formula & functional & remark & result \\
\hline
amorphous Si74H20N6 at 2.265 g/cm³ & r2SCAN+rVV10 & a learned potential made the glass & vibrational specific heat (harmonic, T = 500 K) 0.948 J/g·K; vibrational specific heat (harmonic, T = 600 K) 0.988 J/g·K \\
amorphous Ge–Sb–Te (29 at.% Ge, 34 at.% Sb and 37 at.% Te) & r2SCAN+rVV10 & a learned potential made the glass & material density 5.765 g/cm3; modulus of elasticity in tension 29.999 GPa; average coordination number 3.017; mean bond length 2.757 angstrom; energy of formation 0.077 eV/atom \\
amorphous Al-Si-Sc-Ti-O-N (cation ratio Al:Si:Sc:Ti = 48:40:6:6, N/(N+O) = 0.3) & r2SCAN meta-GGA & a learned potential made the glass & calculated E_gap (incl. tail states) 2.693 eV \\
amorphous SiMgOx (Si:Mg = 91:9) & r2SCAN with HSE06's shift & a learned potential made the glass & calculated Eg (Tauc) 7.398 eV; n(633 nm) 1.492 \\